Formula; Space group; Case; Method; Remark; Result
H3PO4-aided aqueous reaction of water with the SiO2 model cluster SiF3-OSi(OH)3 that breaks the Si–O bond; -; associative alternative to the lowest reaction path identified, at 1 M etchant with 3 more explicit waters; PBE0-D3(BJ)/SMD//B3LYP-D4; "this method missed its lab check; rough, as a constrained structure stands in for a saddle"; largest free energy barrier at 25 °C measured from the reactants or any preceding minimum 44.3 kJ/mol
pristine Mo(110); -; "MoCl5 adsorbed on a full inhibitor layer of acetic acid (bound by AcOH → C2H3O* + O* + ½ H2; 3.9 per nm²), less one molecule per cell,, in-plane cell area 1.54 nm²"; r2SCAN+rVV10; not checked against measurements; molecular ΔE_ads (negative for binding) -4.06 eV
WCl5 on θ = 0.25 ML O (hcp hollows, 2×2) on Ru(0001); -; molecular adsorption, coverage 0.99 nm⁻²; vdW-DF2; -; shortest W(adsorbate)-O(surface) bond length 2.04 Å
iridium(IV) oxide (IrO2); P4_2/mnm, No. 136; point defect Ru_Ir; RPBE on r2SCAN geometries; not checked against measurements; dissolution energy of Ru with elemental bulk Ru and Ir as reference states -0.82 eV